Simulation summary

formula; system; functional; remark; result
gas-phase oxidative addition Ir(acac)(cod) + HCl → IrH(acac)(cod)Cl; acac: acetylacetonate, cod: 1,5-cyclooctadiene; ωB97X-D3(BJ); -; Hirshfeld charge on Ir in the product 0.30 e
gas-phase oxidative addition Ir(EtCp) + HI → IrH(EtCp)I; -; ωB97X-D3(BJ); -; Hirshfeld charge on Ir in the product 0.09 e
gas-phase oxidative addition Ir(C2H4)Cp + NH3 → IrH(C2H4)(NH2)Cp; -; ωB97X-D3(BJ); -; Hirshfeld charge on Ir in the product 0.21 e
oxidative addition Ir(CH2CHCH2)(CO)2(g) + HCl(g) → IrH(CH2CHCH2)Cl(CO)2(g); -; ωB97X-D3(BJ); the path may end in a higher isomer of the product; Hirshfeld charge on Ir in the product 0.15 e
the gas-phase oxidative addition Ir(acac) + NH3 → IrH(acac)(NH2); acac: acetylacetonate; ωB97X-D3(BJ); -; Hirshfeld charge on Ir in the product 0.17 e
oxidative addition Ir(CH2CHCH2)(CO)2(g) + H2(g) → IrH2(CH2CHCH2)(CO)2(g); -; ωB97X-D3(BJ); -; Hirshfeld charge on Ir in the product 0.06 e
the gas-phase insertion IrCl3 + SiH2 → Ir(SiH2Cl)Cl2; -; ωB97X-D3(BJ); -; "Hirshfeld charge on Ir in the product 0.16 e; Hirshfeld charge on Si in the product 0.27 e"
gas-phase oxidative addition IrCp(CO) + CH4 → IrH(CH3)Cp(CO); -; ωB97X-D3(BJ); -; Hirshfeld charge on Ir in the product 0.14 e